Ti(N(CH3)2)(NH2)* + H* → Ti(NH2)* + HN(CH3)2* on the N/Ti-terminated TiN(100) surface by rev-vdW-DF2 (remark: this method missed its lab check; the saddle is only one stage's, and another may be higher; DFT didn't follow the whole path) -> E_a relative to separately adsorbed reactants 1.67 eV
an isolated pair of neutral He and Na atoms, lowest electronic state found, relative to the separate atoms by scalar-relativistic r2SCAN (remark: not checked against measurements) -> E_int at R = 2 Å 0.330 eV, E_int at R = 2.2 Å 0.233 eV, E_int at R = 2.4 Å 0.173 eV, E_int at R = 2.6 Å 0.130 eV, E_int at R = 2.8 Å 0.098 eV, E_int at R = 3 Å 0.072 eV
a-InGaZnO4, O atom (bonded to 2 In and 2 Ga; 2.80 Å from the defect) at an O vacancy (charge 0; the missing O was bonded to 3 In and 1 Ga; nearest metals In at 1.9 Å, In at 2.0 Å, In at 2.5 Å, Ga at 2.5 Å and Ga at 2.9 Å) by DFT-r2SCAN (remark: such values missed their lab check; a learned potential made the glass; the sign means little, as η is near 1) -> oxygen-17 quadrupolar coupling C_Q -2.33 MHz, EFG asymmetry parameter η 0.92
gas-phase dissociative ionization e⁻ + GaH3(NCMe) → GaH3⁺ (as loosely held pieces) + MeCN + 2 e⁻, NCMe: acetonitrile by B2GP-PLYP-D3(BJ)//ωB97X-D3(BJ) (remark: not checked against measurements) -> thermochemical onset at 0 K 10.74 eV
zinc-blende GaSb [F-43m], Y on Ga's site, in the growth that favours it most, with chemical potentials relative to the elements of -2.82 eV for Y and -0.42 eV for Ga by r2SCAN+rVV10 with HSE06 band edges (remark: an unsure finite-size correction; not checked against measurements) -> E_form at the VBM (q = +2) 2.88 eV, E_form at the VBM (q = 0) 2.30 eV, E_form at the VBM (q = -1) 3.42 eV, E_form at the VBM (q = -2) 4.82 eV, formation energy (E_F = E_g/2) 2.30 eV
host Al-O bond close to the interface of an amorphous Al2O3 film on amorphous InGa3Zn2O8, 0.1 Å into the amorphous InGa3Zn2O8 from interface 1, total charge 0, reaction: among the atoms of Al-O + H2, a step that breaks In-O and H-H and forms In-H, Zn-O and O-H by r2SCAN+rVV10 (remark: one path at one site in one model; a more direct path may be much lower; not checked against measurements) -> E_TS relative to neutral site + H2(g) 2.10 eV
amorphous In-Zn oxide (In:Zn = 1:5), Zn atom (bonded to 4 O; 3.43 Å from the defect) (the higher in coupling of 2 such) at an O vacancy holding two H (charge 0; as two H on metals; the missing O was bonded to 3 In; nearest metals In at 2.0 Å, In at 2.3 Å, In at 2.8 Å, Zn at 3.5 Å and Zn at 3.6 Å) by LAK on r2SCAN geometries (remark: such values missed their lab check; a learned potential made the glass) -> ⁶⁷Zn quadrupolar coupling constant C_Q 34.1 MHz
wz-AlN:Li,Ti with 4.17% Li and 8.33% Ti as percentages of all cation sites, fully relaxed, one Al42Ti4Li2N48 SQS, uniform switching through the layered hexagonal (P6_3/mmc) structure by DFT-PBEsol (remark: the same calculation in r2SCAN+rVV10 missed its lab check; real films switch at far lower fields) -> E_c (intrinsic, max. path slope, forward) 19.0 MV/cm, intrinsic coercive field from the maximum slope of the switching path, backward 18.7 MV/cm
aqueous cleavage of the Si-O bond of Si(C3H7)(OH)2-OSiH3 (a cluster model of a low-k film or a silane's monolayer) by water, pure water, 3 explicit water molecules added, via the associative pathway by ωB97M-V/SMD//B3LYP-D4 (remark: this method missed its lab check) -> electronic energy change on forming the reactant complex from the isolated reactants -38.8 kJ mol⁻¹, electronic energy ΔE of transition state 1 (2 hydrogen transfers and Si–O bond formation) referenced to the free reactants 45.5 kJ mol⁻¹, relative electronic energy of the adduct intermediate (separated reactants set to zero) 41.5 kJ mol⁻¹, electronic energy of TS2 (Si–O bond cleavage and 2 H transfers) relative to separated reactants 54.1 kJ mol⁻¹, electronic energy of the post-reaction complex with respect to the separated reactants -24.3 kJ mol⁻¹
amorphous indium gallium zinc oxide with an atomic ratio of In:Ga:Zn = 3:1:2, In atom (bonded to 5 O at 2.07 to 2.28 Å), defect-free, melt-quenched sample 4 by r2SCAN with semicore states (remark: such values missed their lab check, which had only other elements; a learned potential made the glass) -> C_Q (e²qQ/h) of ¹¹⁵In -322 MHz
gaseous bis(cyclopentadienyl)magnesium (MgCp2), Mg atom (bonded to 10 C), isolated gas-phase molecule by r2SCAN ΔSCF on r2SCAN+rVV10 geometries (remark: its lab check passed, but lacked some of these elements; its calibration, in a metal, may not carry over) -> E_B(Mg 2p3/2) (E_vac = 0, calibrated to one experimental line) 56.66 eV
gas-phase dissociative electron attachment e⁻ + Hf(NMe2)(OMe) → Hf(OMe) + NMe2⁻ by r2SCAN-D4//ωB97X-D3(BJ) (remark: not checked against measurements) -> thermochemical onset at 0 K 3.18 eV